When the gas-phase reaction SiF2 → SiF + F is calculated with a collision-limit estimate on PBE0-D3(BJ) (remark: not checked against measurements), the log10 k_∞ (s⁻¹), upper bound, 200 °C is -51.9, the log10 k_∞ (s⁻¹), upper bound, 300 °C is -39.9 and the log10 k_∞ (s⁻¹), upper bound, 400 °C is -31.5.
When an In atom (bonded to 1 H at 1.72 Å, 1 O at 2.16 Å and 2 P at 2.55 to 2.56 Å; 0.5 Å into the InP from the interface) in a stack of HfO2 film on the In-terminated InP(001) substrate is calculated with HSE06 ΔSCF (remark: atoms' shifts narrowly missed their lab check; one small model of the interface), the core-level shift (CLS) of In 3d from its mean binding energy at interior sites of the InP is 0.16 eV.
We ran r²SCAN+rVV10 on the reaction SiH2Cl2(g) → SiH2Cl* + Cl* (dissociative adsorption) at neighbouring atoms of two dimers in one row (bare Ge and bare Ge) on otherwise H-covered Si(001)-2×1 (2.36 nm² cell) (remark: this method missed its lab check on barriers; a barrierless path may exist) and found that its activation barrier from the adsorbed state is 0.20 eV, its transition-state energy relative to the separated reactants is -0.21 eV, its E_a,rev is 1.55 eV and its overall reaction barrier, maximum energy rise from any state to a subsequent state is 0.20 eV.
We ran rev-vdW-DF2 on N2 adsorbed on Cu(111) and found that its ZPE change on adsorption is 0.02 eV, its net QTAIM charge on the adsorbate is -0.02 e, its adsorption-induced work function change at a coverage of one adsorbate per 0.9 nm² is -0.05 eV and its ω_max of the adsorbate (harmonic) is 2346 cm⁻¹.